DFT results

crystal  space group  functional  remark  magnetization M [μB per atom]
CaAu  Pm-3m, cubic  r2SCAN  -  0.00
GdPdZn  P-62m, hexagonal  r2SCAN  the magnetic order is undecided  0.00
Cs2AgNdBr6  Fm-3m, cubic  HSEsol  4f moments left out  0.00
InGaS3  Cmc2_1, orthorhombic  HSE06+D3  -  0.00
Bi2Si2O7  P2_1/c, monoclinic  r2SCAN  -  0.00
Pb2Mn3O8  C2/m, monoclinic  r2SCAN+U+rVV10  -  0.69
Heusler GdAu2In  -  r2SCAN  the magnetic order is undecided  0.00
KSmP2S6  P2_1, monoclinic  r2SCAN+rVV10  4f moments left out  0.00